B-doped wurtzite AlN with B on 16.7% of cation sites, (0001)-oriented film at -3% biaxial strain, single Al40B8N48 special quasirandom structure; r²SCAN+rVV10; density: 3.467 g/cm³; effective polar phonon frequency (perpendicular to c): 736 cm-1; effective polar phonon frequency (along c): 574 cm-1
Li-Hf co-doped wurtzite AlN with 4.17% Li and 8.33% Hf on the cation sites, stress-free, Al42Hf4Li2N48 SQS supercell, one configuration; r²SCAN+rVV10; density: 4.077 g/cm³; effective polar phonon frequency (perpendicular to c): 648 cm-1; effective polar phonon frequency (along c): 565 cm-1
Y-doped monoclinic ZrO2 (P21/c) with Y on 6.25% of cation sites and charge-compensating vacancies on 1.56% of O sites, stress-free, Zr30Y2O63 SQS supercell, one configuration; r²SCAN+rVV10; density: 5.730 g/cm³; effective polar phonon frequency: 346 cm-1
titanium (P6_3/mmc), randomly placed interstitial O atoms, 3.1 defects per 100 lattice sites; PBEsol; density: 4.77 g/cm³; volume change from the perfect crystal with as many sites (uncertain by 0.5 points or more): 0.7 %
m-phase ZrO2 (P21/c) with a carbon content of 6.25% of all cations, stress-free, Zr30C2O64 SQS supercell, one configuration; r²SCAN+rVV10; density: 5.585 g/cm³; effective polar phonon frequency: 359 cm-1
polar orthorhombic (Pca21) HfO2 with Ca on 3.12% of the cation sites and compensating vacancies on 1.56% of the O sites, (111)-oriented film at 0% biaxial strain, single Hf31CaO63 special quasirandom structure; r²SCAN+rVV10; density: 10.258 g/cm³; effective polar phonon frequency: 307 cm-1
nickel disilicide (Fm-3m), randomly placed P atoms on Si sites, concentration 4% on the silicon sublattice, 2.9 per 100 sites overall; PBEsol; density: 4.87 g/cm³; volume change from the perfect crystal with as many sites (uncertain by 0.5 points or more): 0.1 %
P42/nmc tetragonal ZrO2, Al on 6.25% of cation sites, compensating O vacancies on 1.56% of O sites, epitaxial constraint: polar phase (111), biaxial strain -2%, orientation of lowest energy for this phase, 1 SQS, Zr30Al2O63; r²SCAN+rVV10; density: 5.927 g/cm³; effective polar phonon frequency: 209 cm-1